Simulation summary

DFT-HSE06 gives the Hf vacancy adjacent to the O vacancy (V_Hf–V_O) in ferroelectric orthorhombic HfO2 (charge -3, spin 1/2, on the O site with 3 Hf at a mean 2.10 Å, about C1 symmetry, nucleus: Hf with 7 O at 2.04 to 2.27 Å, 3.52 Å from the atom with the most spin) (remark: hardly checked against measurements for such a metal; the electron may be partly the host's own; the orbital term is left out, and may be large; the isotropic part lacks core polarization) a hafnium-177 hyperfine interaction tensor eigenvalue closest to zero of 26.9 MHz, a ¹⁷⁷Hf HFC principal value Aii (second largest in magnitude) of 28.1 MHz and a ¹⁷⁷Hf A-tensor eigenvalue of largest magnitude of 29.6 MHz.